DFT results

In4GaP3Sb2 (space group R3m) by MACE-MPA-0 (machine-learned potential) (remark: without LO-TO splitting) -> highest zone-center phonon frequency 312 cm⁻¹
NiAu2Zn (space group Fm-3m) by PET-OMat-S (machine-learned potential) (remark: without LO-TO splitting) -> highest zone-center phonon frequency 168 cm⁻¹